Calculated properties

MACE-MPA-0 (machine-learned potential) run on Ba2Mg2As2O in I4/mmm finished: Voigt–Reuss–Hill shear modulus = 25.88 GPa, E_Hill = 62.07 GPa, single-crystal elastic constant C11 = 77.11 GPa, single-crystal elastic constant C12 = 33.62 GPa, single-crystal elastic constant C13 = 16.40 GPa, single-crystal elastic constant C33 = 42.86 GPa
r²SCAN+rVV10 run on InSbGeTe4 in R3m, #160, +1% biaxial strain in the (0001) plane finished: strain energy = 1.586 meV per atom, mean in-plane normal stress in the tension-positive convention = 0.810 GPa